First-principles data

MoC (space group P-6m2), dissolved Al, rich limits set by the pure elements or spontaneous vacancies, ignoring other compounds
functional: DFT-r2SCAN
remark: this method missed its lab check; this route is in doubt
activation energy for C-vacancy-mediated diffusion at equilibrium under Mo-rich conditions, referenced to the most stable site: 5.95 eV
equilibrium activation energy Q for diffusion via C vacancies in the C-rich limit, measured from its lowest-energy site: 7.23 eV

TaC (space group Fm-3m), dissolved Zn, rich limits set by the pure elements or spontaneous vacancies, ignoring other compounds
functional: optB86b-vdW on r2SCAN geometries
remark: the same calculation in r2SCAN missed its lab check
activation energy for C-vacancy-mediated diffusion at equilibrium under Ta-rich conditions, referenced to the most stable site: 3.70 eV
equilibrium activation energy Q for diffusion via C vacancies in the C-rich limit, measured from its lowest-energy site: 5.49 eV